Computed values

compound & symmetry & case & functional & remark & result \\
\hline
MgY2S4 & Cmc21 & neutral Mg vacancy, 28-atom cell, from the pure elements & HSE06 & doubtful: it includes the strain energy of another functional's geometry & E_f 6.58 eV \\
Ti2MoC3 & Pnma & (001) surface, 4.6 Å film & LDA & doubtful & mean density of states in a window of roughly ±0.2 eV centred on EF 0.631 states/eV per atom \\